Computed values

orthorhombic RbLiMgB4H16 [#41] | DFT-HSE06 | calculated band gap: 7.77 eV
NaAgPtF6 [P-31c] | DFT-r2SCAN | calculated band gap: 2.10 eV